Computed values

Calculations on an N atom (bonded to 2 H and C, and to Si of the surface) of intact adsorbed aniline on pristine β-Si₃N₄(0001) (coverage 0.67 per nm²) with PBEsol ΔSCF on r²SCAN+rVV10 geometries (remark: its lab check passed, but had no case like this; the surface is metastable, as it has a lower form) yield a binding energy Eb of the nitrogen 1s level with respect to the vacuum level of the surface without adsorbates (calibrated to one measured line) of 407.28 eV and a N 1s relative binding energy (substrate line set to zero) of 4.47 eV.